First-principles data

Calculations on Sc$_3$RbCu$_2$O$_6$ (C2/m) with WC yield a mean electron effective mass of 0.64 electron masses. With r2SCAN meta-GGA, we obtain for In$_4$AlGaP$_2$As$_4$ (Cm) a mean electron effective mass of 0.06 electron masses. Calculations on Al$_4$P$_3$N (R3m) with GGA-PBEsol yield a mean electron effective mass of 0.18 electron masses. With GGA-PBEsol, we obtain for CsRbSrTe$_2$O$_8$ (R3m) a mean electron effective mass of 0.47 electron masses. Calculations on Ga$_7$P$_3$As$_4$ (R3m) with r2SCAN meta-GGA yield a mean electron effective mass of 0.18 electron masses. Calculations on K2AuF (R-3m) with GGA-PBEsol yield a mean electron effective mass of 0.48 electron masses. Calculations on Pb4CdTe5 (R-3m) with DFT-LDA (remark: doubtful: the gap is so narrow that the bands may be inverted) yield a mean electron effective mass of 0.11 electron masses. With HSE06 hybrid DFT, we obtain for cesium tellurate (I4/mmm) (remark: doubtful) a mean electron effective mass of 0.70 electron masses. With WC, we obtain for Sn$_2$Te$_5$ (C2/m) (remark: doubtful) a mean electron effective mass of 0.15 electron masses. With HSE06+D3(BJ), we obtain for ordered In$_{0.75}$Ga$_{0.25}$BiS (P1) a mean electron effective mass of 0.14 electron masses. Calculations on KZn2AlS4 (I-42m) with TM yield a mean electron effective mass of 0.22 electron masses. With r2SCAN+D4, we obtain for BSiPN$_4$ (R3) a mean electron effective mass of 1.57 electron masses. Calculations on Ag$_2$Cu$_2$TiTe$_4$ (I-42m) with r2SCAN meta-GGA yield a mean electron effective mass of 1.08 electron masses. Calculations on ordered ZnPbSe$_{0.5}$S$_{1.5}$ (Pm) with GGA-PBEsol yield a mean electron effective mass of 0.45 electron masses. With r2SCAN meta-GGA, we obtain for K$_2$CdGeSe$_4$ (I-4) a mean electron effective mass of 0.31 electron masses. Calculations on InMgF$_3$ (Pm-3m) with GGA-PBEsol yield a mean electron effective mass of 0.39 electron masses.